Computed values

Compound  Space group  Functional  Interband contribution to ε2 at 0.5 eV  Interband contribution to ε2 at 0.75 eV  Interband contribution to ε2 at 1 eV  Interband contribution to ε2 at 1.25 eV  Interband contribution to ε2 at 1.5 eV  Interband contribution to ε2 at 2 eV
Y2RuRhGe2  Pmc21  r²SCAN  48  30  28  26  21  16